According to DFT-LDA, Hf1 S2 Se2 Sn1 in P2/m (remark: without LO-TO splitting) has a maximum zone-center phonon frequency (no LO-TO splitting) of 309 cm-1.

At the DFT (PBE) level, Si4 Ti2 V1 Zr1 in Pmm2 shows a density of states within about 0.2 eV of the Fermi energy of 0.578 states/eV per atom.

According to MACE-MPA-0 (machine-learned potential), Al1 Ga1 In6 N8 in P3m1 (+3% biaxial (0001) strain at constant perpendicular cell length) has an E(ε) − E(0) of 23.27 meV atom⁻¹ and a mean in-plane stress σ∥ (positive = tensile) of 7.835 GPa.

At the HSEsol level, a sheet of MoSeTe (+1.2% biaxial strain in its plane) (remark: doubtful) shows a CBM depth below vacuum of 4.2 eV.

According to r2SCAN+rVV10, O6 Sr2 Ti1 Zr1 in I4/m (remark: doubtful: it includes the strain energy of another functional's geometry) has a formation enthalpy of -3.6 eV/atom.

According to r2SCAN meta-GGA, an isolated sheet of In2 S1 Se1 has a calculated band-gap energy of 2.1 eV.

At the PET-OMat-S (machine-learned potential) level, Mg2ZnN2 in I4/mmm shows a bulk modulus of 107 GPa.

At the DFT (PBEsol) level, B2 InRh shows a density of states within about 0.2 eV of the Fermi energy of 0.557 states/eV per atom and a ⟨vF⟩ of 3.854 10⁵ m/s.

At the r2SCAN meta-GGA level, δ′-NbN in P63/mmc (-0.8% uniaxial strain along [1-100]) shows a ⟨ε⊥⟩ of 0.261 %.

According to DFT (PBEsol), As2 Ga2 Sr1 in P21/c (-1% isotropic strain within the (001) plane) has a first-shell Sr bond distance (max.) of 3.930 Å and an out-of-plane strain ε⊥ for the (001) orientation of 0.889 %.

According to DFT (PBEsol), Cd4 S1 Se3 in Pm has a calculated band-gap energy of 0.6 eV.

At the DFT (PBEsol) level, Cl3 Cu1 Li2 in P-3m1 (at p = 6 GPa) shows a unit-cell parameter a of 3.466 Å, a c-axis length of 8.345 Å, a crystal density of 3.515 g cm⁻³, a mean nearest-neighbour distance of 2.436 Å, a shortest bond length from Cu to its first coordination sphere of 2.440 Å and a first-shell Cu bond distance (max.) of 2.440 Å.